When MoW3 (Fm-3m) (-1% biaxial strain in the (001) plane) is calculated with EAM (force field), the strain energy is 5.437 meV per atom and the direction-averaged in-plane stress σip (positive for tension) is -5.507 GPa.
We ran MACE-MPA-0 (machine-learned potential) on Sr₂TiRuO₆ (P4/mmm) (shear strain of +4.5% between the [100] and [001] directions) and found that its strain energy is 5.585 meV per atom and its τ is 3.243 GPa.
When TiTaSi4 (P21/m) (-0.5% biaxial strain in the (001) plane) is calculated with PET-OMAD-S (machine-learned potential), the strain energy is 0.511 meV per atom and the direction-averaged in-plane stress σip (positive for tension) is -1.155 GPa.
We ran DFT-PBE on Sc₅InN₆ (C2/m) ((001)-plane biaxial strain: +1%) and found that its strain energy is 2.585 meV per atom and its direction-averaged in-plane stress σip (positive for tension) is 3.615 GPa.
When CuZn3Sn2 (Pmm2) (+1.5% biaxial strain in the (100) plane) is calculated with DFT-PBEsol (remark: doubtful), the strain energy is 3.047 meV per atom.
When CuBiSCl₂ (Cmcm) (+2% [100] uniaxial strain) is calculated with PET-OMat-S+D3(BJ) (machine-learned potential), the strain energy is 1.098 meV per atom and the stress along the uniaxial loading direction (positive for tension) is 0.845 GPa.
When wurtzite magnesium telluride (P6₃mc) (+2% [11̄00] uniaxial strain) is calculated with PET-OMAD-S (machine-learned potential), the strain energy is 1.333 meV per atom and the stress along the uniaxial loading direction (positive for tension) is 0.655 GPa.
When LiCuTi4S8 (F-43m) (-1% uniaxial strain along [111]) is calculated with DFT-r2SCAN, the strain energy is 0.565 meV per atom and the stress along the uniaxial loading direction (positive for tension) is -1.010 GPa.
When SnSi5C6 (P3m1) (-0.75% biaxial strain in the (10-10) plane) is calculated with DFT-PBEsol, the strain energy is 2.012 meV per atom and the direction-averaged in-plane stress σip (positive for tension) is -3.787 GPa.
We ran r2SCAN+rVV10 on zinc-blende InSb (F-43m) (-1% uniaxial strain along [111]) and found that its strain energy is 0.774 meV per atom and its stress along the uniaxial loading direction (positive for tension) is -0.711 GPa.
We ran DFT-PBE on TaSi₅C₆ (P3m1) ((0001)-plane biaxial strain: +2%) (remark: doubtful) and found that its strain energy is 13.02 meV per atom.
When WMoSe2Te2 (P-6m2) (-2.4% biaxial strain in the (0001) plane) is calculated with rev-vdW-DF2 (remark: doubtful), the strain energy is 16.17 meV per atom.